{"compound": "Fm-3m LaSe(100) on Fm-3m Rh(100)", "method": "r²SCAN+rVV10", "W_sep [J m-2]": 2.93, "shortest interatomic distance across the interface [Å]": 2.58, "Φ(LaSe) − Φ(Rh) [eV]": -2.89}
{"compound": "film of bct In(110) on cubic LuS(100)", "method": "r²SCAN+rVV10", "W_sep [J m-2]": 1.15, "shortest interatomic distance across the interface [Å]": 3.08, "Φ(In) − Φ(LuS) [eV]": 1.66}
{"compound": "film of cubic NbC(100) on face-centered cubic Au(110), fit 2", "method": "r²SCAN+rVV10", "W_sep [J m-2]": 1.82, "shortest interatomic distance across the interface [Å]": 2.31, "Φ(NbC) − Φ(Au) [eV]": -1.43}
{"compound": "film of tetragonal PdSe(001) on tetragonal SrHBr(001)", "method": "r²SCAN+rVV10", "W_sep [J m-2]": 0.243, "shortest interatomic distance across the interface [Å]": 2.65, "interface dipole potential [eV]": 0.618}
{"compound": "film of hexagonal Ti(0001) on hexagonal LaGa2(0001)", "method": "r²SCAN+rVV10", "W_sep [J m-2]": 3.59, "shortest interatomic distance across the interface [Å]": 2.62, "Φ(Ti) − Φ(LaGa2) [eV]": 0.476}
{"compound": "film of cubic pyrochlore Ca2Nb2O7(110) on cubic SrF2(110)", "method": "r²SCAN+rVV10", "W_sep [J m-2]": 0.598, "shortest interatomic distance across the interface [Å]": 2.04}
{"compound": "film of face-centered cubic Pt(111) on tetragonal Ba2OTe(001), fit 2", "method": "r²SCAN+rVV10", "remark": "this method failed a lab check: work of separation", "W_sep [J m-2]": 1.33}
{"compound": "film of hexagonal Tb(0001) on hexagonal Dy(0001), fit 2", "method": "r²SCAN+rVV10", "W_sep [J m-2]": 2.23, "shortest interatomic distance across the interface [Å]": 3.18, "Φ(Tb) − Φ(Dy) [eV]": 0.0109}
{"compound": "P63/mmc Ti2AlN(0001) on Fm-3m HfO2(111)", "method": "r²SCAN+rVV10", "remark": "this method failed a lab check: work of separation", "W_sep [J m-2]": 2.05}
{"compound": "film of NaCl-type KI(100) on trigonal Tm2O2S(0001)", "method": "r²SCAN+rVV10", "W_sep [J m-2]": 0.283, "shortest interatomic distance across the interface [Å]": 3.02, "interface dipole potential [eV]": -0.234}
{"compound": "P41212 SiO2(101) on P63/mmc BN(0001)", "method": "r²SCAN+rVV10", "W_sep [J m-2]": 0.929, "shortest interatomic distance across the interface [Å]": 1.49, "interface dipole potential [eV]": 2.39}
{"compound": "film of tetragonal MnIr(112) on orthorhombic Nd2S3(100)", "method": "r²SCAN+rVV10", "remark": "this method failed a lab check: work of separation", "W_sep [J m-2]": 1.93}